Simulation summary

Crystal  Symmetry  System  Theory  Remark  Formation energy E_f [eV]
C54 titanium disilicide  Fddd, No. 70  neutral point defect V_Si, 36-atom cell, Si-rich  DFT (r2SCAN)  doubtful: it includes the strain energy of another functional's geometry  2.38
NbO5Ta  Pm, No. 6  neutral point defect V_O (site 5 of 5), 28-atom cell, from the pure elements  SevenNet-0 (machine-learned potential)  -  4.74
H3LiMg  R3c, No. 161  neutral point defect Li_Mg, 70-atom cell, from the pure elements  DFT (PBE)  -  2.27
MgO6Zn5  Cm, No. 8  neutral point defect V_Zn (site 4 of 5), 24-atom cell, from the pure elements  SevenNet-0 (machine-learned potential)  -  5.47
InN4Sc2Y  I-4m2, No. 119  neutral point defect V_Sc (site 1 of 2), under +2.25% of biaxial strain in the (001) plane, 32-atom cell, from the pure elements  DFT (PBEsol)  -  9.00
LiHS  Ama2  neutral H interstitial, 48-atom cell, from the pure elements  MACE-MPA-0+D3(BJ) (machine-learned potential)  doubtful: it relaxed to a cell whose proportions differ from the given one's by over 8%  1.30
CaF6Sr2  P-3m1, No. 164  neutral point defect Cu_i, 36-atom cell, from the pure elements  PW91  doubtful: it includes the strain energy of another functional's geometry  5.63
AsGa3InSb3  Amm2, No. 38  neutral point defect V_Sb (next to 2 Ga and 2 In), 32-atom cell, from the pure elements  MACE-MPA-0 (machine-learned potential)  -  1.30
Ge7Si4Sn  P3m1, No. 156  neutral point defect Si_Ge (site 4 of 7), 48-atom cell, from the pure elements  DFT (r2SCAN)  doubtful: it includes the strain energy of another functional's geometry  0.02
ScCu2AlO4  P2/m  neutral Cu vacancy (site 2 of 2), 32-atom cell, from the pure elements  DFT (PBE)  -  0.94
rhombohedral elemental antimony  R-3m, No. 166  neutral point defect H_i, 32-atom cell, from the pure elements  vdW-DF-C09  doubtful: it includes the strain energy of another functional's geometry  0.99
HfO5W  Pmma, No. 51  neutral point defect V_W, 28-atom cell, from the pure elements  DFT (PBEsol)  doubtful: it includes the strain energy of another functional's geometry  16.37
La5O9Y  Cm, No. 8  neutral point defect V_O (site 9 of 9), 30-atom cell, from the pure elements  MACE-MPA-0 (machine-learned potential)  -  6.15
MgTe3Zn2  Pmm2, No. 25  neutral point defect V_Mg, 24-atom cell, from the pure elements  DFT (PBEsol)  doubtful: it includes the strain energy of another functional's geometry  3.59
GeSiTi2  P2/m, No. 10  neutral point defect V_Ti, 24-atom cell, from the pure elements  DFT (PBE)  -  1.82
HfSe2Te2Zr  P2/m, No. 10  neutral point defect V_Zr, 24-atom cell, from the pure elements  optB88-vdW  doubtful: it includes the strain energy of another functional's geometry  4.73